Ba2MnTaO6 in I4/mmm / r²SCAN + SOC / mL(Mn) with spins along the c direction: -0.030 Bohr magnetons / orbital moment μL of Mn with magnetisation parallel to [1 1̄ 0]: -0.004 Bohr magnetons
NaLi₂HgF₈ in P2/m / r2SCAN meta-GGA / calculated energy gap: 1.17 eV